CaYS2 (P63/mmc) was studied in r2SCAN meta-GGA, where its resistivity at 300 K equals 29 μΩ cm.